| Compound | Case | Theory | Y–C interatomic distance (4 closest C neighbours) [angstrom] | k_stretch(Y–C) for the 4 nearest C atoms [eV/Å²] |
|---|---|---|---|---|
| cubic diamond (C) | yttrium substitutional, charge state -1 | r2SCAN | 1.98 | 27.9 |